First-principles data

## Ni2RhSb (I-4m2)
DFT-r2SCAN results
interband part of Im ε(ω) at a photon energy of 3 eV: 9.4
interband part of Im ε(ω) at a photon energy of 5 eV: 8.0

## ErPdGa2 (Cmcm)
DFT-r2SCAN results
interband part of Im ε(ω) at a photon energy of 0.5 eV: 35
interband part of Im ε(ω) at a photon energy of 0.75 eV: 26
interband part of Im ε(ω) at a photon energy of 1 eV: 29
interband part of Im ε(ω) at a photon energy of 1.25 eV: 32
interband part of Im ε(ω) at a photon energy of 1.5 eV: 24
interband part of Im ε(ω) at a photon energy of 2 eV: 17

## Mg2Ag5In5 (Pmmm)
DFT-r2SCAN results
interband part of Im ε(ω) at a photon energy of 3 eV: 6.0
interband part of Im ε(ω) at a photon energy of 5 eV: 1.8

## MnRhAs2 (P-3m1)
DFT-r2SCAN results
interband part of Im ε(ω) at a photon energy of 0.5 eV: 41
interband part of Im ε(ω) at a photon energy of 0.75 eV: 37
interband part of Im ε(ω) at a photon energy of 1 eV: 31
interband part of Im ε(ω) at a photon energy of 1.25 eV: 24
interband part of Im ε(ω) at a photon energy of 1.5 eV: 20
interband part of Im ε(ω) at a photon energy of 2 eV: 16

## LaMg4Zn2 (Cmmm)
DFT-r2SCAN results
interband part of Im ε(ω) at a photon energy of 0.5 eV: 82
interband part of Im ε(ω) at a photon energy of 0.75 eV: 52
interband part of Im ε(ω) at a photon energy of 1 eV: 33
interband part of Im ε(ω) at a photon energy of 1.25 eV: 24
interband part of Im ε(ω) at a photon energy of 1.5 eV: 27
interband part of Im ε(ω) at a photon energy of 2 eV: 20

## Ag2InAl (P4/mmm)
DFT-r2SCAN results
interband part of Im ε(ω) at a photon energy of 0.5 eV: 55
interband part of Im ε(ω) at a photon energy of 0.75 eV: 40
interband part of Im ε(ω) at a photon energy of 1 eV: 20
interband part of Im ε(ω) at a photon energy of 1.25 eV: 33
interband part of Im ε(ω) at a photon energy of 1.5 eV: 26
interband part of Im ε(ω) at a photon energy of 2 eV: 15

## La5As4Te (C2/m)
r2SCAN+rVV10 results
interband part of Im ε(ω) at a photon energy of 0.5 eV: 0.82
interband part of Im ε(ω) at a photon energy of 0.75 eV: 0.24
interband part of Im ε(ω) at a photon energy of 1 eV: 0.15
interband part of Im ε(ω) at a photon energy of 1.25 eV: 0.21
interband part of Im ε(ω) at a photon energy of 1.5 eV: 1.6
interband part of Im ε(ω) at a photon energy of 2 eV: 7.7

## Sc4NS3 (Cmmm)
DFT-r2SCAN results
interband part of Im ε(ω) at a photon energy of 0.5 eV: 48
interband part of Im ε(ω) at a photon energy of 0.75 eV: 38
interband part of Im ε(ω) at a photon energy of 1 eV: 23
interband part of Im ε(ω) at a photon energy of 1.25 eV: 14
interband part of Im ε(ω) at a photon energy of 1.5 eV: 11
interband part of Im ε(ω) at a photon energy of 2 eV: 4.8